Calculated properties

Q: What does PBEsol give for trigonal BaPtBiO6 (P-31m)?
A: The total energy with respect to the P312-ordered phase is 24.83 meV per atom.